| Crystal | Space group | Case | Theory | Remark | Result |
|---|---|---|---|---|---|
| monoclinic HfO2 | - | pair made of a substitutional Lu impurity at the Hf site and a substitutional Sn impurity at the Hf site, charge +1, spin 1, about C1 symmetry, nucleus: O with 3 Hf at 2.14 to 2.21 Å and 1 O at 2.26 Å, 4.52 Å from the atom with the most spin | PBEsol on HSE06 geometries | - | isotropic ¹⁷O hyperfine coupling a -15.6 MHz; axial ¹⁷O hyperfine coupling b (A∥ = a + 2b) -35.0 MHz; quadrupole coupling eQVzz/h of ¹⁷O -6.59 MHz; net spin on the atom (in its Voronoi cell) 0.452 electrons |
| IrO2 | P42/mnm | In on O's site, rich limits set by the pure elements or spontaneous vacancies, ignoring other compounds | r²SCAN | not checked against measurements | solution energy (Ir-rich, In from bulk In) 4.44 eV; solution energy (O-rich, In from bulk In) 5.87 eV |
| hexagonal NbSi2 | P6_222 | solute Sn atoms, rich limits set by the pure elements or spontaneous vacancies, ignoring other compounds | r²SCAN | this method missed its lab check | equilibrium activation energy of diffusion by Si vacancies, from its most stable site (Nb-rich) 2.23 eV; equilibrium activation energy of diffusion by Si vacancies, from its most stable site (Si-rich) 3.03 eV |
| bare α-Al2O3 (1-102) substrate | - | Cl atom (bonded to Si, and to Al of the surface) of intact adsorbed SiMe3Cl, coverage 0.82 per nm² | PBEsol ΔSCF on r2SCAN+rVV10 geometries | not checked against measurements; at best metastable, as a reacted form is lower | core-level Cl 2p3/2 binding-energy shift (relative to Cl bonded to Si in gaseous SiMe3Cl) 0.16 eV |
| I abstraction from CH3CH2I* forming C2H5* and I* on Ir(111) functionalized with 3.1 acac per nm² | - | 1.61 nm² cell, acac: acetylacetonate | RPBE//rev-vdW-DF2 | the layer has a lower arrangement that the search missed; the layer rearranges into a higher form than its reference, and a lower one may exist; the search may have missed a lower arrangement of the layer; it binds differently on the clean surface; the clean surface's cell may differ in width; further bonds break past the saddle | energy of the transition state less that on the clean surface, both relative to the gas 2.69 eV |
| amorphous In-Ga oxide (In:Ga = 1:2) | - | O atom (bonded to 3 Ga; 3.59 Å from the defect) at interstitial H (charge +1; as a hydroxyl; nearest metals Ga at 2.5 Å, Ga at 2.6 Å, Ga at 2.8 Å, Ga at 2.9 Å and In at 3.1 Å) | LAK on r2SCAN geometries | such values missed their lab check; a learned potential made the glass; includes a lasting rearrangement of the glass | quadrupole coupling C_Q of ¹⁷O 4.99 MHz |
| α-cristobalite SiO2(101) with a surface Si-CH3 density of 4.9 nm⁻² | - | etch step (*O)3Si(CH3) + HF(g) + HF(g) → (*O)3SiF + CH4(g) + HF(g) (HF replacing CH3, with a second HF as the proton's relay), 1.63 nm² cell | rev-vdW-DF2//r2SCAN+rVV10 | r2SCAN+rVV10 missed its lab check on barriers | activation barrier (from the adsorbed state) 2.17 eV; transition-state energy (relative to the separated reactants) 1.27 eV; reverse barrier (from the adsorbed products) 3.16 eV |
| GaAl7N8 | Cm | Pd on Al's site, an ordered alloy, on the 2a site with 4 N neighbours at a mean 1.90 Å | DD-RSH-CAM | - | highest stable charge 2 e; lowest stable charge -3 e |
| α-AlF3 | R-3c | Bi on Al's site, with the pure elements as reservoirs | rev-vdW-DF2 with HSE06 band edges | not checked against measurements | formation energy with Fermi level in mid gap 6.68 eV; most stable charge with Fermi level in mid gap 0.00 e |
| antipolar orthorhombic (Pbca) HfO2 with Ho on 6.25% of the cation sites and compensating vacancies on 1.56% of the O sites | - | stress-free, one quasi-random Hf30Ho2O63 cell | GGA-PBEsol | not checked against measurements | energy relative to the polar Pca21 phase -11.0 meV per formula unit |
| gaseous Pd(O2CH) | - | name: (formato)palladium | binary-encounter-Bethe (BEB) theory on G0W0 levels//ωB97X-D3(BJ) | not checked against measurements | total electron-impact ionization cross section at 10 eV 0.0358 Å²; total electron-impact ionization cross section at 12 eV 0.663 Å²; total electron-impact ionization cross section at 15 eV 2.10 Å²; total electron-impact ionization cross section at 20 eV 4.53 Å²; total electron-impact ionization cross section at 30 eV 7.94 Å²; total electron-impact ionization cross section at 50 eV 11.0 Å² |
| ZrHfO4 | Pc | pair made of a substitutional C impurity at the O site and a substitutional F impurity at the O site, polar orthorhombic phase, Hf and Zr in alternate (001) planes, charge -2, spin 1/2, on the O site with 1 Hf and 2 Zr at a mean 2.11 Å and the O site with 2 Hf and 2 Zr at a mean 2.19 Å, about C1 symmetry, nucleus: Hf with 7 O at 2.05 to 2.26 Å, 3.23 Å from the atom with the most spin | HSE | - | net spin on the atom (in its Voronoi cell) 0.076 electrons; net p spin on the atom (in its PAW sphere) 0.001 electrons; net d spin on the atom (in its PAW sphere) 0.061 electrons |
| gas-phase dissociation YH(tBu)2⁺ (rearranged) → Y(tBu)2 + H⁺ | - | - | ωB97M-V//ωB97X-D3(BJ) | not checked against measurements | dissociation energy at 0 K 10.12 eV |
| amorphous ternary oxide containing gallium and zinc in a mole ratio of 2 to 1 | - | O atom (bonded to 2 Ga and 1 Zn; 3.08 Å from the defect) at interstitial H (charge -1; as H on metal; nearest metals Ga at 1.6 Å, Ga at 2.7 Å, Zn at 2.8 Å, Zn at 3.0 Å and Ga at 3.0 Å) | LAK on r2SCAN geometries | such values missed their lab check; a learned potential made the glass; usually not the lowest form at this charge; includes a lasting rearrangement of the glass | quadrupole coupling C_Q of ¹⁷O 4.91 MHz |
| In2O3 in the amorphous phase | - | O atom (bonded to 3 In; 3.33 Å from the defect) at interstitial H (charge -1; as H on metal; nearest metals In at 1.9 Å, In at 2.8 Å, In at 2.8 Å, In at 3.1 Å and In at 3.5 Å) | HSE06 on r2SCAN geometries | such values missed their lab check; a learned potential made the glass; usually not the lowest form at this charge | quadrupole coupling C_Q of ¹⁷O 4.49 MHz |
| InGaZnO4 | P2/m | Mg on Zn's site next to N on O's site, with its cations ordered, on the O site with 2 Ga + 2 Zn neighbours at a mean 2.03 Å, net spin 1 μB at charge +2 and 0 μB at charge +1, in a metastable form at charge +2 | r2SCAN + one-dimensional multiphonon theory with HSE06 coupling | one charge is never the lowest (negative U); the pair isn't bound at some charges; from an extrapolated curve; such values missed their lab check badly, and real capture can be far faster | direct multiphonon capture cross-section at 300 K (hole capture at charge +1) 3.9e-23 cm² |
| bare GaAs(110) | - | surface As atom (bonded to Ga, and to F and Cl of the adsorbate; 2.0 Å above the adsorbate-free surface's top heavy atom) beside reacted ClF3 (split into Cl (on As), F (on As) and 2 × F (on Ga)), coverage 0.74 per nm² | PBEsol ΔSCF on r2SCAN+rVV10 geometries | its lab check passed, but had no case like this; its calibration, in a metal, may not carry over; other products may be lower | core-level As 3d5/2 binding energy (from the vacuum level of the adsorbate-free surface, calibrated to one measured line) 47.76 eV |
| amorphous ternary oxide containing indium and gallium in a mole ratio of 1 to 1 | - | O atom (bonded to 3 In at 2.09 to 2.16 Å), defect-free, quenched sample 5 | r²SCAN | such values missed their lab check; a learned potential made the glass | quadrupole coupling C_Q of ¹⁷O 4.68 MHz; field-gradient asymmetry η 0.84 |
| (0001) face of AlN with three quarters of its outermost aluminum atoms bound to OH and the remainder to H2O | - | Cl atom (in ClH2Si; bonded to Si; accepting 2 H bonds from O) of reacted SiH2Cl2 (split into ClH2Si (on O) and Cl (with no bond to the surface)), coverage 1.00 per nm² | PBEsol ΔSCF on r2SCAN+rVV10 geometries | not checked against measurements; the slab has an unscreened polarization field; the surface is metastable, as it has a lower form; other products may be lower | core-level Cl 2p3/2 binding-energy shift (relative to Cl bonded to Si in gaseous SiH2Cl2) -2.11 eV |
| cubic Mo3Si | Pm-3n | substitutional Li impurity at the Mo site | r²SCAN | not checked against measurements | solution energy (against bulk Li and bulk Mo) 1.21 eV |
| hexagonal AlTi2C | P6_3/mmc | substitutional Fe impurity at the Ti site | r²SCAN | - | Bader charge of Fe 0.40 e; magnetic moment of Fe 2.57 μB; relaxation volume -5.6 Å³; shortest Fe-C distance 2.06 Å |
| diamond cubic Si | Fd-3m | Sn on Si's site next to Te on Si's site, in its lowest form at each charge | DD-r2SCAN | - | transition level above valence band (+2/+1) 0.68 eV; pressure coefficient of the transition level's height above the valence band (+2/+1) -8 meV/GPa; pressure coefficient of the transition level's depth below the conduction band (+2/+1) -9 meV/GPa |
| isolated scandium adatom on an unsupported 2H-MoSe2 monolayer | - | - | r2SCAN+rVV10 | the same atoms are lower as another defect; not checked against measurements | binding energy of the free neutral atom to the sheet (positive if bound) 2.02 eV |
| amorphous ternary oxide containing gallium and zinc in a mole ratio of 1 to 2 | - | Zn atom (bonded to 4 O at 1.94 to 2.04 Å), defect-free, quenched sample 5 | HSE06 on r2SCAN geometries | such values missed their lab check; a learned potential made the glass; the sign means little, as η is near 1 | quadrupole coupling C_Q of ⁶⁷Zn 14.3 MHz |